Computed values

CaPd5Sb2 (Immm) / r2SCAN / optical absorption per unit volume of a small spherical particle in water between 400 and 700 nm 25 μm²/μm³ / optical absorption per unit volume of a small spherical particle in water between 700 and 1350 nm 6.4 μm²/μm³